{"formula": "4-layer MoSe₂ with AbA BcB CaC AcA stacking", "case": "stacking listed bottom to top, anions in uppercase", "xc": "HSE06-D3(BJ) on r2SCAN+rVV10 geometries", "remark": "not checked against measurements", "change in electrostatic potential from the bottom vacuum to the top vacuum [mV]": -95.5, "vertical electric polarisation P_2D (upwards taken as positive) [pC/m]": -0.846}